Calculated properties

## reduced-density amorphous InGaZnO₄ (ρ = 5.53 g cm⁻³), In atom (bonded to 6 O; 3.42 Å from the defect) at interstitial H (charge -1; as a hydroxyl; nearest metals In at 2.6 Å, Ga at 2.6 Å, Ga at 3.1 Å, In at 3.3 Å and Ga at 3.4 Å)
HSE06 on r2SCAN geometries results
remark: such values missed their lab check, which had only other elements; a learned potential made the glass; metals trap two of the electrons, and in HSE06 such forms are almost never as stable as charge +1
quadrupole coupling C_Q of ¹¹⁵In: 199 MHz